Simulation summary

[r2SCAN] Ga2Sc2ZnO7 [P63mc]: magnetization M = 0.00 μB/atom
[PBE0] WZr6EuO16 [P1]: computed E_g (direct) = 1.82 eV, mass density = 6.58 g cm⁻³, ΔE vs. competing phases = 83 meV per atom